Simulation summary

- OH/NH-covered β-Si<sub>3</sub>N<sub>4</sub>(0001), with 6.0 OH nm⁻² and 6.0 NH nm⁻², reaction N-H* + Hf(NMe2)4 → N-Hf(NMe2)3* + HNMe2 (Hf(NMe2)4 = tetrakis(dimethylamido)hafnium), lateral cell area 1.50 nm², under 10 Pa of gas: transition-state theory on optB88-vdW//r2SCAN+rVV10 (remark: r2SCAN+rVV10 missed its lab check on sticking probabilities; an upper limit; from a constrained structure, not a true saddle; the slab has a lower form; with estimated vibrations) log10 of the rate constant from the adsorbed state in s⁻¹ at 250 °C 7.3
- methylated amorphous SiO<sub>2</sub> with 2.8 × 10¹⁴ Si-CH<sub>3</sub>/cm² and 1.4 × 10¹⁴ OH/cm² (SiOCH model), reaction Ru(tmm)(CO)3 → Ru(tmm)(CO)2* + CO (Ru(tmm)(CO)3 = tricarbonyl(trimethylenemethane)ruthenium) at a full inhibitor layer of pivalic acid (bound by tBuCOOH + OH* → C5H9O2* + H2O; 0.7 per nm²), lateral cell area 1.45 nm², under 10 Pa of gas: transition-state theory on optB88-vdW//r2SCAN+rVV10 (remark: not checked against measurements; a spectator ligand has slipped on or left its metal; from a constrained structure, not a true saddle; one patch of a glass that a learned potential made; the constraint may raise the top; the slab may have a lower form; the true top may be higher; with estimated vibrations) log10 of the rate constant from the adsorbed state in s⁻¹ at 250 °C -8.1
- 2×1-reconstructed Ge(100) with both atoms of each dimer terminated by one H apiece, reaction Ge2H6 → GeH3* + GeH3*, lateral cell area 1.28 nm², under 10 Pa of gas: transition-state theory on rev-vdW-DF2//r2SCAN+rVV10 (remark: this method missed its lab check on sticking probabilities; with estimated vibrations) log10 of the rate constant from the adsorbed state in s⁻¹ at 250 °C -9.3
- a-HfO<sub>2</sub> with a surface OH coverage of 6.7 per nm², reaction OH* + BuSH → SBu* + H2O (BuSH = butanethiol), lateral cell area 1.19 nm², under 10 Pa of gas: transition-state theory on rev-vdW-DF2//r2SCAN+rVV10 (remark: this method missed its lab check on sticking probabilities; a lower path may exist; one patch of a glass that a learned potential made; with estimated vibrations) log10 of the rate constant from the adsorbed state in s⁻¹ at 250 °C 8.9
- a-Al<sub>2</sub>O<sub>3</sub> with a surface OH coverage of 7.2 per nm², reaction O-H* + MoO2Cl2 → O-MoO2Cl* + HCl at a full inhibitor layer of hexanethiol (bound by HexSH + OH* → C6H13S* + H2O; 4.5 per nm²), lateral cell area 1.11 nm², under 10 Pa of gas: transition-state theory on HSE06-D3(BJ)//r2SCAN+rVV10 (remark: not checked against measurements; one patch of a glass that a learned potential made; the slab has a lower form; with estimated vibrations) log10 of the rate constant from the adsorbed state in s⁻¹ at 400 °C 0.5
- bare (110) face of tungsten, reaction Hf(MeCp)2Me(OMe) → Hf(MeCp)2(OMe)* + Me* (Hf(MeCp)2Me(OMe) = methoxo(methyl)bis(methylcyclopentadienyl)hafnium) at a full inhibitor layer of 3-hexyne (bound by hexyne → C6H9* + ½ H2; 3.4 per nm²), less one molecule per cell,, lateral cell area 1.48 nm², under 10 Pa of gas: transition-state theory on optB88-vdW//r2SCAN+rVV10 (remark: not checked against measurements; from a constrained structure, not a true saddle; with estimated vibrations) log10 of the rate constant from the adsorbed state in s⁻¹ at 250 °C -9.9
- TiN(100) (clean surface), reaction imidazole → N2C3H3* + H* (by N-H scission, with the H going to the surface's N), lateral cell area 1.16 nm², under 10 Pa of gas: transition-state theory on optB88-vdW//r2SCAN+rVV10 (remark: r2SCAN+rVV10 missed its lab check on sticking probabilities; its electronic state is in doubt; with estimated vibrations) log10 of the rate constant from the adsorbed state in s⁻¹ at 250 °C 5.1
- amorphous Si2N2O with 1.7 NH2, 3.4 OH and 3.4 NH per nm², reaction OH* + aniline → NHPh* + H2O, 1.18 nm² cell, gas at 10 Pa: transition-state theory on HSE06-D3(BJ)//r2SCAN+rVV10 (remark: r2SCAN+rVV10 missed its lab check on sticking probabilities; its edge-sharing tetrahedra may be unusually reactive; one patch of a glass that a learned potential made; the slab has a lower form; with estimated vibrations) log10 of the rate constant from the adsorbed state in s⁻¹ at 250 °C -4.0
- bare (0001) face of ruthenium, reaction HfCp(NMe2)3 → C11H22HfN3* + H* (by C-H scission; HfCp(NMe2)3 = (cyclopentadienyl)tris(dimethylamido)hafnium) at a full inhibitor layer of 1,2,4-triazole (bound by triazole → C2H3N3*; 3.8 per nm²), less one molecule per cell,, lateral cell area 1.57 nm², under 10 Pa of gas: transition-state theory on optB88-vdW//r2SCAN+rVV10 (remark: not checked against measurements; with estimated vibrations) log10 of the rate constant from the adsorbed state in s⁻¹ at 250 °C 1.3